Simulation summary

Q: What does r²SCAN+rVV10 give for C₇H₅FO₂ [P2₁/c]?
A: The first-neighbor distance r(H–O) is 1.02 Å, the first-neighbor distance r(C–H) is 1.08 Å, the first-neighbor distance r(C–O) is 1.24 Å, the first-neighbor distance r(C–F) is 1.35 Å and the shortest C–C bond length is 1.38 Å.

Task: estimate the r2SCAN meta-GGA result for Ag4Bi2O5 [Pnna].
Answer: Pugh's ratio B/G 2.28, longitudinal wave speed c_L 2.79 km/s, v_t 1.47 km/s, mean sound speed 1.64 km/s, Debye temperature 192 K and minimum lattice thermal conductivity κ_min 0.49 W m-1 K-1

Task: estimate the r²SCAN+rVV10 result for Ag6PaCl12 [R-3].
Answer: resistivity–mean free path product along the worst axis 703 ×10⁻¹⁶ Ω m²

Q: What does r2SCAN meta-GGA give for GdRuCu [Imma]?
A: The small-sphere absorption in water over the 400–700 nm range is 13 μm²/μm³ and the small-sphere absorption in water over the 700–1350 nm range is 3.9 μm²/μm³.

Task: estimate the r2SCAN meta-GGA result for NiPt6Cu [P4/mmm].
Answer: heat of formation -0.11 eV/atom

Task: estimate the r2SCAN meta-GGA result for Nb₁₂Sn₃Ge [Pmmm].
Answer: average Bader charge of Nb 0.34 e, average Bader charge of Sn -0.99 e and average Bader charge of Ge -1.12 e

Q: What does r²SCAN+rVV10 give for BaPdP2 [Amm2]?
A: The barium 5d density of states at the Fermi energy per eV per barium atom is 0.29, the palladium 4d density of states at the Fermi energy per eV per palladium atom is 0.35 and the phosphorus 3p density of states at the Fermi energy per eV per phosphorus atom is 0.59.

Q: What does r²SCAN+rVV10 give for C₈H₁₁N₃O₄Zn [P-1]?
A: The Zn 3d PDOS per atom integrated over occupied states is 10, the occupied Zn 3d band center relative to the valence band maximum is -4.50 eV, the C 2p PDOS per atom integrated over occupied states is 2.5, the occupied C 2p band center relative to the valence band maximum is -5.18 eV, the O 2p PDOS per atom integrated over occupied states is 4.8 and the occupied O 2p band center relative to the valence band maximum is -3.46 eV.